DFT results

formula, symmetry, method, computed band gap [eV]
Ra(OH)Br·2H2O, #129, HSE, 6.18